DFT results

formula; system; method; shortest Y-O bond distance [Å]; longest Y–O bond length [Å]
(111)-oriented bixbyite Y2O3 with a bare surface; "surface Y atom (bonded to 6 O; 1.0 Å below the surface's top heavy atom; one of 4 alike)"; r²SCAN+rVV10; 2.20; 2.41